DFT results

[transition-state theory on optB88-vdW//r2SCAN+rVV10] methylated a-SiO2 (SiOCH model, 2.8 Si-CH3/nm², 1.4 OH/nm²) after the reaction O-H* + MoOCl4 → O-MoOCl3* + HCl, reaction MoOCl3* + H2 → MoHCl3(OH)*, cell footprint 1.45 nm², gas pressure set to 10 Pa (remark: not checked against measurements; one patch of a glass that a learned potential made; the product can fall back, so it assumes a further step that takes 1 s; the reference surface relaxed to a lower form; the slab may have a lower form; with estimated vibrations): log10 of the net rate per site in s⁻¹, ignoring competing reactions (150 °C) = -22.1, log10 of the net rate per site in s⁻¹, ignoring competing reactions (250 °C) = -19.8, log10 of the net rate per site in s⁻¹, ignoring competing reactions (350 °C) = -18.5, log10 of the net rate per site in s⁻¹, ignoring competing reactions (450 °C) = -17.6
[r2SCAN+rVV10//rev-vdW-DF2] elementary step CH3N(C)CHCN(CH2)CH3* + O* → CH3N(C)CHCN(CH)CH3* + OH* on Co(0001) (remark: not checked against measurements; its magnetic state may differ from rev-vdW-DF2's): reaction energy (each species adsorbed separately) = 0.06 eV
[PBEsol] Au at the Σ9 (221)[1-10] symmetric tilt grain boundary in fcc Cu, one solute atom per 0.77 nm² (remark: only its sign in r2SCAN was checked against measurements): Rice-Wang change in the work of separation per solute atom (negative if embrittling) (solute at its most stable site on either fracture surface) = -0.38 eV
[RPBE-D3//r2SCAN+rVV10] HF adsorbed at the bare (001) face of monoclinic HfO2, coverage 0.95 per nm², reacted: split into F (on Hf) and H (on O), 1 F-H bond opened (remark: not checked against measurements; the surface is metastable, as it has a lower form): reactive adsorption energy from the gas (negative if exothermic) = -2.61 eV
[B2GP-PLYP-D3(BJ)//ωB97X-D3(BJ)] gas-phase dissociative electron attachment e⁻ + AsMe → As + CH3⁻ (remark: not checked against measurements): thermochemical threshold energy at 0 K = 2.36 eV
[TASK] interstitial H near the interface of nitrided SiO2 on the polar faces of 4H-SiC, 1.9 Å into the amorphous SiO2 from interface 1, the Si face, (0001), of 4H-SiC against nitrided SiO2, bonded to 1 N at charge +1, bonded to 1 Si at charge -1 (remark: one site in one model; the same calculation in HSE06 missed its lab check): effective correlation energy U (charge 0) = -3.03 eV
[LAK on r2SCAN geometries] amorphous In-Zn oxide (In:Zn = 5:1), O atom (bonded to 3 In; 3.41 Å from the defect) at an O vacancy holding one H (charge +1; as H on metal; the missing O was bonded to 3 In; nearest metals In at 2.1 Å, In at 2.3 Å, In at 2.5 Å, In at 3.1 Å and In at 3.2 Å) (remark: such values missed their lab check; a learned potential made the glass): quadrupole coupling C_Q of ¹⁷O = 3.39 MHz
[HSE06] N_O defect in amorphous InGaZnO4, oxygen site, original nearest neighbors: Ga 1.92 Å, Zn 1.94 Å, Zn 1.99 Å, Zn 2.06 Å (remark: a learned potential made the glass; not checked against measurements, and a related check on crystals missed; a single hole may be bound too weakly; one site in one model): effective correlation energy U = -0.35 eV